DFT results

(0001) face of ruthenium with 25% of its hcp hollows filled by oxygen in a 2×2 superstructure, surface Ru atom (bonded to H and 9 Ru, and to C of the adsorbate; 1.2 Å below the adsorbate-free surface's top heavy atom) beside reacted AlMe3 (split into C2H6Al (on O and Ru) and CH3 (on Ru)), coverage 0.99 × 10¹⁴ cm⁻²; r2SCAN+rVV10 (remark: other products may be lower); d_Ru-H 1.95 angstrom; Ru-Ru bond length (min) 2.57 angstrom; d_max(Ru–Ru) 2.72 angstrom; d(Ru–C_ads) 2.31 angstrom
bare, unpassivated (110) RuAl, surface Ru atom (bonded to H, 6 Al and 4 Ru; level with the adsorbate-free surface's top heavy atom; one of 2 alike) beside reacted HI (split into I (on Ru) and H (on Ru)), coverage 1.00 × 10¹⁴ cm⁻²; r2SCAN+rVV10 (remark: other products may be lower); d_Ru-H 1.82 angstrom; length of the shortest ruthenium–aluminum bond 2.57 angstrom; d_max(Ru–Al) 2.60 angstrom; Ru-Ru bond length (min) 2.95 angstrom; d_max(Ru–Ru) 3.01 angstrom